Calculated properties

Compound; Case; Theory; Remark; Energy of the highest occupied electronic state of the slab with respect to the vacuum level [eV]; Lowest unoccupied level of the slab relative to vacuum [eV]
Si(100)-(2×1) with H-Si-Si-H surface dimers (one H per dimer atom); full inhibitor layer of butylphosphonic acid (bound by BuPO3H2 + H* → PC4H10O3* + H2), 1.18 nm² cell, 5.1 molecules per nm²; r2SCAN+rVV10; this layer may not form; -4.54; -2.98